Within DFT-PBE, a neutral O interstitial in Ba2PdO3 (Immm) (30-atom cell) is found to have a N(E) within ~0.4 eV of E_F of 0.231 states/eV per atom.